We ran LAK on r2SCAN geometries on 3C-SiC (F-43m) with V on 3.12% of the C sites (1.5×10²¹ cm⁻³) (periodic array of neutral dopants, at the undoped r2SCAN lattice, site symmetry 3m, no spin-orbit coupling) (remark: not checked against measurements; the valence band edge is ill-defined) and found that its mean energy of the minority-spin V d level in the conduction band relative to the VBM is 3.82 eV, its minimum energy of the minority-spin V d band within the conduction band, measured from the valence-band edge is 2.19 eV, its upper edge of the minority-spin V d resonance in the conduction band relative to the VBM is 5.56 eV, its filling fraction of the minority-spin V d level resonant with the conduction band is 0.0 % and its V-projected weight of the minority-spin V d level within the conduction band is 38 %.